We ran r2SCAN on KRbSn2O3 [R-3m] and found that its electron effective mass is 0.31 m0. When a substitutional antimony impurity at the selenium site in a sheet of Mg2SeI2 (substitution level 1/7) is calculated with r2SCAN, the IP is 5.99 eV. We ran vdW-DF3-opt1 on the (010) surface plane of NbRu2NiAl2 [Amm2] (t_film = 8.4 Å) (remark: doubtful: it includes the strain energy of another functional's geometry) and found that its γ_surf is 2.24 J m⁻². When the (10-10) surface plane of ScPd6Sn2 [P-62m] (t_film = 12.9 Å) is calculated with HSE06, the density of states within about 0.2 eV of the Fermi energy is 0.285 states/eV per atom. We ran rev-vdW-DF2 on OsHBr6 [C2/m] and found that its ΔH_f is -0.35 eV atom⁻¹. We ran PBEsol on the (100) surface plane of Ir2NiO6 [P42/mnm] (t_film = 4.4 Å) and found that its net spin moment is 0.18 μB per atom. When BaNi4O8 [R-3m] is calculated with MS1 (remark: doubtful: the average over energy may be far from the value at the Fermi level itself, and can even change the other way), the density of states within about 0.4 eV of the Fermi energy is 0.393 states/eV per atom and the spin polarisation of the electronic states near the Fermi level is 27.56 %. We ran r2SCAN+SOC on a substitutional yttrium impurity at the scandium site (next to 4 Ga, 3 Pd and 1 Rh) in Sc4RhPdGa2 [R-3m] (substitution level 1/16) and found that its density of states within about 0.4 eV of the Fermi energy is 0.574 states/eV per atom. We ran r2SCAN+rVV10 on the neutral hafnium vacancy (site 3 of 4) in Hf3TiN4 [C2/m] (relative to the pure elements, supercell of 48 atoms) (remark: doubtful: it includes the strain energy of another functional's geometry) and found that its formation energy is 2.44 eV. We ran PBEsol on Mn2Rh3Sb [P-3m1] and found that its lowest zone-center optical phonon frequency (negative if imaginary) is 126.0 cm^-1. When a neutral Y-on-Sr antisite in SrYGa [P4/nmm] (24-atom cell) is calculated with r2SCAN, the density of states within about 0.4 eV of the Fermi energy is 0.523 states/eV per atom. We ran HSE06 on TlBi2Cl7 [P-1] and found that its calculated largest energy gap near the Fermi level is 4.343 eV and its calculated gap between the highest occupied and lowest unoccupied levels is 4.343 eV. When MgTl2Cl4 [C2/m] is calculated with SCAN, the directional harmonic mean hole mass ⟨1/m_h*⟩⁻¹ is 1.196 m0. We ran PBEsol on SrMoF6 [Fm-3m] and found that its incompressibility is 52 GPa. When the (110) surface of Ti3RuPd4 [P4/mmm] (11.2 Å film) is calculated with BEEF-vdW, the vacuum work function is 4.56 eV. We ran PBEsol on PtRh4 [I4/m] and found that its density of states within about 0.4 eV of the Fermi energy is 1.451 states/eV per atom. When the (001) surface of Pd2SnP [Pnma] (13.6 Å film) is calculated with HSE06, the calculated VBM–CBM gap is 0.00 eV. We ran HSE06 on the (010) surface plane of MgY3Ir3Zn2 [Amm2] (t_film = 6.1 Å) (remark: doubtful: it includes the strain energy of another functional's geometry) and found that its γ_surf is 1.46 J m⁻². We ran HSEsol on a substitutional germanium impurity at the aluminum site (site 5 of 5) in Ag3Al5 [P4mm] (substitution level 1/20) and found that its density of states within about 0.4 eV of the Fermi energy is 0.288 states/eV per atom. We ran HSE06+D3(BJ) on a two-dimensional crystal of Nb3VTe8 [R-3m] (layer number N = 1) (remark: not the ground state) and found that its net spin moment is 0.24 μB per atom. When Y9Al3S2O [P-3m1] is calculated with AM05, the density of states within about 0.4 eV of the Fermi energy is 0.613 states/eV per atom. When the (010) surface plane of Sc3As2 [Pnma] (t_film = 3.9 Å) is calculated with HISS (remark: doubtful: it includes the strain energy of another functional's geometry), the γ_surf is 1.47 J m⁻². When the (0001) surface plane of Co3Zn2Ge2 [R-3m] (t_film = 19.3 Å) is calculated with MACE-MPA-0 (machine-learned potential), the γ_surf is 1.36 J m⁻². We ran PBEsol+DMFT on a substitutional carbon impurity at the boron site in Ca3IrNi6B2 [C2/m] (substitution level 1/6) and found that its largest lasting magnetic moment of any d shell in the paramagnetic regime is 0.050 Bohr magnetons and its largest equal-time local magnetic moment of any d shell is 1.005 Bohr magnetons.